Calculated properties

## Ca2MnRe3O16 (Cm)
GAM results
remark: doubtful: it includes the strain energy of another functional's geometry
mixing energy relative to CaMn<sub>2</sub>O<sub>8</sub> and CaRe<sub>2</sub>O<sub>8</sub> in the P-3m1 structure: 0.021 meV/atom

## ReMn<sub>3</sub>Ca<sub>2</sub>O<sub>16</sub> (Cm)
r²SCAN+D3(BJ) results
mixing energy relative to CaMn<sub>2</sub>O<sub>8</sub> and CaRe<sub>2</sub>O<sub>8</sub> in the P-3m1 structure: 0.796 meV/atom